Calculated properties

1. Heusler Fe2SnTi, +1% (001) biaxial strain, out-of-plane dimension fixed: GGA-PBEsol mean nearest-neighbor separation 2.601 angstrom, shortest Sn–neighbor distance in the first coordination shell 2.601 angstrom, largest Sn–ligand distance in the first coordination shell 2.601 angstrom
2. tungsten molybdenum oxide WMoO6 (P4cc), -1.5% biaxial strain parallel to (001): PBE0@PBE calculated smallest direct gap 3.223 eV